wurtzite AlN with Zn on 12.5% of the cation sites and Zr on 12.5% of the cation sites, stress-free, one quasi-random Al36Zn6Zr6N48 cell, single domain
functional: r2SCAN+rVV10
remark: not checked against measurements
stiffness coefficient C11: 338 GPa
stiffness coefficient C12: 147 GPa
stiffness coefficient C13: 121 GPa
stiffness coefficient C33: 276 GPa
stiffness coefficient C44: 100 GPa

fluorinated MgO(111), with 13.1 bridging F per nm², Cl atom (bonded to Al; one of 3 alike) of intact adsorbed AlCl3, at a coverage of 1.09/nm²
functional: HSE06 ΔSCF on r2SCAN+rVV10 geometries
remark: not checked against measurements
Cl 2p3/2 core-level shift (CLS) from the line of Cl bound to Al in gas-phase AlCl3: -2.04 eV

substrate-free Hf0.5Zr0.5O2 film 6 cation layers thick, cut parallel to the (110) plane of the tetragonal P42/nmc crystal, orientation given in the axes of a 3.6 × 3.6 × 5.2 Å cell, Hf planes alternating with Zr planes, 1 HCl per surface, in-plane cell area 26 Å²
functional: r2SCAN on r2SCAN+rVV10 geometries
remark: not checked against measurements; it may have no barrier to the lower form; only metastable
surface energy σ (mean of both faces, relative to the crystal and free HCl at 0 K): 0.9 J m⁻²
energy with respect to the bulk monoclinic (P21/c) phase and isolated HCl at 0 K: 352.8 meV per cation
integral adsorption energy per HCl, starting from the uncovered film (negative for exothermic uptake): -1.710 eV

gas-phase reaction Ru(C4H6)(CO)3 → Ru(C4H6)(CO)2 + CO, C4H6: butadiene
functional: a collision-limit estimate on ωB97M(2)//PBE0-D3(BJ)
remark: not checked against measurements
log10 of an upper bound on the high-pressure rate constant in s⁻¹ at 200 °C: -0.8
log10 of an upper bound on the high-pressure rate constant in s⁻¹ at 300 °C: 2.5
log10 of an upper bound on the high-pressure rate constant in s⁻¹ at 400 °C: 4.9

the gas-phase dissociation Mg(OMe)2⁺ → Mg(OMe) + OCH3⁺ (rearranged)
functional: ωB97M-V//ωB97X-D3(BJ)
remark: not checked against measurements
dissociation energy (T = 0 K): 2.04 eV

gaseous GaH2(OSiMe3), name: dihydrido(trimethylsiloxo)gallium
functional: ωB97X-D3(BJ)
Ga–H distance (center to ligand): 1.564 Å
R_Ga–O: 1.778 Å
H–Ga–H angle: 128 °
minimum bond angle θ(H–Ga–O): 115 °
largest H–Ga–O bond angle: 117 °

beta-trisilicon tetranitride [P6_3/m], oxygen dopant on a nitrogen site adjacent to a magnesium dopant on a silicon site (ON–MgSi), lowest-energy configuration for each charge state
functional: HSE
remark: the supercell may bias an open shell's anisotropy; its two charges lie on unlike sites or axes; not checked against measurements
defect level E(0/-1) − Ev, hydrostatic strain with ΔV/V₀ = -1.5%: 0.535 eV
defect level E(0/-1) − Ev, hydrostatic strain with ΔV/V₀ = +1.5%: 0.554 eV
defect level E(0/-1) − Ev, (001) biaxial strain of -2%: 0.373 eV
defect level E(0/-1) − Ev, (001) biaxial strain of +2%: 0.726 eV
(0/-1) charge transition level above the VBM at -1% strain under uniaxial stress along [100], most favorable defect orientation: 0.488 eV
(0/-1) charge transition level above the VBM at +1% strain under uniaxial stress along [100], most favorable defect orientation: 0.540 eV

3C-carborundum, aluminum dopant on a carbon site (AlC)
functional: r2SCAN with HSE06 band edges
remark: a further charge may be stable; a charge may not be stable; this method missed its lab check
highest thermodynamically stable charge state: 5 e